Computed values

When the complex formed by a Ga-on-Al substitution and a Ca-on-Al substitution in w-AlN (charge +1, spin 1, about C1 symmetry, nucleus: N with 2 Al at 1.90 to 1.93 Å, 1 Ga at 1.95 Å and 1 Ca at 2.22 Å, with the most spin) is calculated with r²SCAN on HSE06 geometries, the CQ(¹⁴N) is 4.32 MHz and the spin density integrated over the atom's Voronoi cell is 0.694 electrons.